Simulation summary

YAlGe (I4/mmm), Y-site Hf (HfY), site fraction 1/10 / r²SCAN / ΔE_sub: 1.0 eV
YPd5Si (P4/mmm), Pd-site Au (AuPd) (12-fold site), site fraction 1/20 / HSE06 / ΔE_sub: 0.7 eV